Q: What does RPBE ΔSCF on r2SCAN+rVV10 geometries give for a surface Ru atom (bonded to H and 9 Ru, and to C and Hf of the adsorbate; 0.1 Å above the adsorbate-free surface's top heavy atom) beside reacted Hf(MeCp)2Me(OMe) (split into C13H17HfO (on Ru) and CH3 (on Ru)) on clean Ru(0001) (0.63 nm⁻² coverage) (remark: its lab check passed, but had no case like this; other products may be lower)?
A: The binding energy E_b of the ruthenium 3d5/2 level with respect to the Fermi energy after calibration to one experimental line is 279.72 eV and the Ru 3d5/2 relative binding energy (substrate line set to zero) is -0.28 eV.